compound	symmetry	method	remark	theoretical band gap, with any spin-orbit shift, less the depth of the self-trapped hole's level [eV]
SrGeO₂(OH)₂	No. 9	derived from HSE06, and from the study of self-trapping (r2SCAN, with the carrier's self-interaction removed), with any spin-orbit correction	-	3.11
LaYO₂(O₂)	No. 8	derived from HSE06, and from the study of self-trapping (r2SCAN, with the carrier's self-interaction removed), with any spin-orbit correction	-	3.33
silver lead pyrophosphate (Ag₂PbP₂O₇)	No. 2	derived from HSE06, and from the study of self-trapping (r2SCAN, with the carrier's self-interaction removed), with any spin-orbit correction	-	1.62
xenotime-type dysprosium arsenate	-	derived from HSE06, and from the study of self-trapping (r2SCAN, with the carrier's self-interaction removed), with any spin-orbit correction	4f levels left out	4.30
olivine-type CaMgGeO₄	-	derived from HSE06, and from the study of self-trapping (r2SCAN, with the carrier's self-interaction removed), with any spin-orbit correction	-	3.58
Na2MgGeO4	Pc	derived from HSE06, and from the study of self-trapping (r2SCAN, with the carrier's self-interaction removed), with any spin-orbit correction	-	3.17
MgSn2O5	Cmcm	derived from HSE06, and from the study of self-trapping (r2SCAN, with the carrier's self-interaction removed), with any spin-orbit correction	-	1.51
silver triflate (AgCSO₃F₃)	No. 148	derived from HSE06, and from the study of self-trapping (r2SCAN+rVV10, with the carrier's self-interaction removed), with any spin-orbit correction	-	2.68
Zn₅Al₂S₈	No. 119	derived from HSE06, and from the study of self-trapping (r2SCAN, with the carrier's self-interaction removed), with any spin-orbit correction	-	2.98
zinc arsenate (Zn₃(AsO₄)₂)	No. 14	derived from HSE06, and from the study of self-trapping (r2SCAN+rVV10, with the carrier's self-interaction removed), with any spin-orbit correction	-	2.80
CuMg₂InS₄	No. 121	derived from HSE06, and from the study of self-trapping (r2SCAN, with the carrier's self-interaction removed), with any spin-orbit correction	-	2.17
Rb₂GeTeO₆	No. 146	derived from HSE06, and from the study of self-trapping (r2SCAN, with the carrier's self-interaction removed), with any spin-orbit correction	-	1.68